{"compound": "β-Si3N4(0001) slab capped with 6.0 NH2/nm² and 6.0 NH/nm²", "system": "etch step (*N)2(*NH)Si(OH) + HF(g) + H2O(g) → (*N)2(*NH)SiF + H2O(g) + H2O(g) (HF replacing OH, with H2O as the proton's relay), computational cell spanning 1.50 nm² in the surface plane", "method": "r²SCAN+rVV10", "position of the slab's highest filled level prior to reaction, with the vacuum level set to zero [eV]": -4.49, "vacuum-referenced lowest unoccupied eigenvalue of the slab prior to the step [eV]": -0.58, "slab HOMO energy vs. vacuum after reaction, with any gas-phase product removed [eV]": -4.42, "slab LUMO energy vs. vacuum after reaction, with any gas-phase product removed [eV]": -0.57}
{"compound": "F/SiO2(0001) (α-quartz, F coverage 9.7 nm⁻²)", "system": "etch step (*O)2SiF2 + FNO(g) → (*O)SiF3 + *ONO (FNO breaking the Si-O back bond), computational cell spanning 1.44 nm² in the surface plane", "method": "r²SCAN+rVV10", "remark": "one edge is a state of the slab's back", "position of the slab's highest filled level prior to reaction, with the vacuum level set to zero [eV]": -9.36, "vacuum-referenced lowest unoccupied eigenvalue of the slab prior to the step [eV]": -2.79}
{"compound": "initially unpassivated, dimerized silicon (100) in the buckled p(2×2) structure, after adsorbing 10.2 hydrogen atoms per nm²", "system": "simulation cell with a 1.18 nm² cross-section parallel to the surface", "method": "r²SCAN+rVV10", "remark": "a rebuilt layer, which a real surface needn't reach; this method missed its lab check on level shifts", "valence band edge of the slab, referenced to the vacuum level [eV]": -5.25, "conduction band edge position of the slab vs. vacuum [eV]": -3.74}